Computed values

| compound | space group | system | theory | remark | result |
|---|---|---|---|---|---|
| HfNiGe2Si2 | F222 | at 1.5 GPa | DFT-PBE | - | unit cell dimension a 4.994 Å; unit-cell parameter b 8.138 Å; lattice parameter c 9.161 Å; theoretical density 7.825 g cm⁻³; nearest-neighbor distance averaged over all atoms 2.677 Å; shortest center-to-vertex distance in the Ge coordination polyhedron 2.691 Å |
| AuAg₄ | No. 166 | - | DFT-PBEsol | - | unit cell dimension a 2.873 Å; lattice parameter c 34.99 Å; theoretical density 12.51 g cm⁻³; nearest-neighbor distance averaged over all atoms 2.856 Å |
| La₂FeScO₆ | No. 148 | +1.5% uniaxial strain along [0001] | DFT-PBE | doubtful: the run may have ended in a false, metastable or unconverged electronic or spin state | unit cell dimension a 5.613 Å; lattice parameter c 13.61 Å; theoretical density 6.367 g cm⁻³; nearest-neighbor distance averaged over all atoms 2.056 Å; shortest center-to-vertex distance in the La coordination polyhedron 2.419 Å; longest La bond length in the first coordination shell 2.419 Å |
| HfTi2C3 | C2/m | - | DFT-PBE | - | unit cell dimension a 10.43 Å; unit-cell parameter b 3.154 Å; lattice parameter c 8.909 Å; theoretical density 7.772 g cm⁻³; nearest-neighbor distance averaged over all atoms 2.188 Å; β (conventional cell) 115.2 ° |